At the DFT (PBEsol) level, Ti5MoAl2C4 (P-3m1, trigonal) shows a bulk elastic modulus of 176 GPa. According to optB88-vdW, In2Al5Sb4As3 (R3m, rhombohedral) (at 3 GPa) has a V/N of 27.6 Å^3/atom. According to GW (G0W0 from PBEsol), Sc2SiO5 (I4_1/amd, tetragonal) has a calculated lowest direct band-gap energy E_dir of 5.375 eV. At the DFT (PBEsol) level, Ag2BaSrSb2 (P-4m2, tetragonal) shows a softest optical mode frequency at q = 0 (negative if unstable) of -28.17 1/cm. According to HISS, Ga6P2As3Sb (Pmm2) has a calculated lowest direct band-gap energy E_dir of 1.516 eV. At the rev-vdW-DF2 level, HfMoSi2C4 (P3m1, trigonal) ((0001) biaxial strain, ε = +1%) shows a calculated band gap of 0.00 eV. According to r2SCAN+rVV10, Zr2Cr3Ir (R-3m, rhombohedral) has a density of states N(E) averaged over approximately EF ± 0.2 eV of 0.941 states/eV per atom. According to DFT (PBEsol), PdMgF6 (R-3, rhombohedral) has a softest optical mode frequency at q = 0 (negative if unstable) of 131.6 1/cm, an average κL at room temperature of 8.706 W/mK, a lattice thermal conductivity perpendicular to the c axis at room temperature of 7.588 W/mK, a c-axis κ_lat at room temperature of 10.94 W/mK and a direction-averaged lattice contribution to the thermal conductivity at room temperature with every element isotopically pure of 8.764 W/mK. At the r2SCAN0+SOC level, AgInAt4 (I-4, tetragonal) ((001) biaxial strain, ε = +0.8%) shows a calculated band gap of 2.11 eV. At the DFT-LDA level, Bi3AsS3Te3 (Pm) shows a calculated band gap of 0.29 eV. At the DFT (PBEsol) level, Sc4AuCu3 (P4/mmm) shows a density of states N(E) averaged over approximately EF ± 0.2 eV of 0.702 states/eV per atom, a Voigt–Reuss–Hill shear modulus of 43.36 GPa, a Young's modulus (Voigt–Reuss–Hill average) of 114.1 GPa, a C11 of 164.5 GPa, a C12 of 60.26 GPa and a C13 of 83.36 GPa. At the DFT (PBEsol) level, CdHg2Zn2S5 (Imm2, orthorhombic) shows a hole effective mass mh* harmonically averaged over directions of 0.198 m_0, a Voigt–Reuss–Hill shear modulus of 21.74 GPa, a Young's modulus (Voigt–Reuss–Hill average) of 58.87 GPa, a Poisson's ratio (Voigt–Reuss–Hill average) of 0.354 and a speed of sound (longitudinal, polycrystalline) of 4.033 km s⁻¹. According to PET-OMat-S (machine-learned potential), Zr2TiMo3N6 (P312) has a softest optical mode frequency at q = 0 (negative if unstable) of 86.55 1/cm. According to BEEF-vdW, VIr2Rh (P4/mmm, tetragonal) ((110) biaxial strain, ε∥ = +2%, ε⊥ = 0) has a density of states N(E) averaged over approximately EF ± 0.2 eV of 0.621 states/eV per atom, a mean carrier speed at the Fermi energy of 4.452 10⁵ m/s, an E_strain of 23.00 meV atom⁻¹ and an average in-plane normal stress (+ tensile, − compressive) of 12.58 GPa. According to HSE06 hybrid DFT, CdCu2SiS4 (Pmn2_1, orthorhombic) has a calculated band gap of 2.34 eV. In the lab, CdCu2SiS4 (Pmn21) shows a band gap of 2.45 eV (orthorhombic). At the mBEEF level, PtPdNi4 (F-43m, cubic) (same cell size and shape as MnPdNi4) shows a density of states N(E) averaged over approximately EF ± 0.2 eV of 0.939 states/eV per atom, a spin polarisation near the Fermi level of -70.87 % and a highest spin moment of any atom of 0.759 μ_B. At the DFT (PBEsol) level, α-Al4SiC4 (under uniaxial strain of +3% in the [1-100] direction) shows a softest optical mode frequency at q = 0 (negative if unstable) of 80.16 1/cm. At the PET-OMat-S (machine-learned potential) level, Nb4Ru (Fmmm, orthorhombic) (remark: without LO-TO splitting) shows an ω_max(Γ) of 212 1/cm. According to HSE06 hybrid DFT, Mg2CdHgSe4 (Pm, monoclinic) has a V/N of 29.2 Å^3/atom. According to DFT (PBEsol), AgRhCu3 (P2/m, monoclinic) has a V/N of 13.0 Å^3/atom. According to PET-OMat-S (machine-learned potential), LaAu2ZnGa (I-4m2, tetragonal) (remark: doubtful: it relaxed to a cell whose proportions differ from the given one's by over 8%) has a Voigt–Reuss–Hill shear modulus of 14.98 GPa, a Young's modulus (Voigt–Reuss–Hill average) of 42.39 GPa, a C11 of 94.31 GPa, a C12 of 78.34 GPa, a C13 of 75.82 GPa and a C33 of 100.0 GPa. At the PET-OMat-S (machine-learned potential) level, Hg5Zn2S7 (I-4m2, tetragonal) shows a C44 of 28.81 GPa, a Poisson's ratio (Voigt–Reuss–Hill average) of 0.337, a speed of sound (longitudinal, polycrystalline) of 3.520 km s⁻¹, a polycrystalline shear wave velocity of 1.744 km s⁻¹ and a Debye characteristic temperature from elastic data of 199.7 K. At the PBEsol0+SOC level, ordered Cd0.6Hg0.4Se (I-4m2, tetragonal) shows a calculated band gap of 1.12 eV. At the DFT (PBEsol) level, BaAgI5Br (P1, triclinic) shows an E_f of -0.93 eV per atom. According to r2SCAN-L, Pd3Al2 (I4/mmm) (remark: doubtful: it includes the strain energy of another functional's geometry) has an E_f of -0.78 eV per atom. According to DFT (PBEsol), SrRuNiSi2 (I-4m2, tetragonal) has a softest optical mode frequency at q = 0 (negative if unstable) of 150.0 1/cm, a phonon contribution to the basal-plane electrical resistivity at room temperature of 22.17 uOhm cm, a c-axis electron-phonon resistivity at room temperature of 16.39 uOhm cm, a λ of 0.274 and an electron mean free path at room temperature of 9.596 nm. According to DFT (PBEsol), MgNaAgSnS4 (I-4, tetragonal) (under uniaxial strain of +1.6% in the [001] direction) has a static dielectric constant κ of 8.0. According to MS0, NaLiSn2Cl6 (R3) has a V/N of 27.5 Å^3/atom. According to DFT (PBEsol), Na2ScInCl6 (R3, rhombohedral) (same cell size and shape as Na2ScInBr6) has a calculated lowest direct band-gap energy E_dir of 3.154 eV. At the r2SCAN meta-GGA level, Cd4HgS4Se (R3m, rhombohedral) shows a hole effective mass mh* harmonically averaged over directions of 0.286 m_0. At the DFT-LDA level, Ti3Mo2Al (P4/mmm, tetragonal) shows a V/N of 15.2 Å^3/atom. According to PET-OMAD-S (machine-learned potential), MgAg2SiS4 (P-42m, tetragonal) has a C44 of 25.87 GPa, a Poisson's ratio (Voigt–Reuss–Hill average) of 0.362, a speed of sound (longitudinal, polycrystalline) of 4.806 km s⁻¹, a polycrystalline shear wave velocity of 2.232 km s⁻¹ and a Debye characteristic temperature from elastic data of 270.8 K.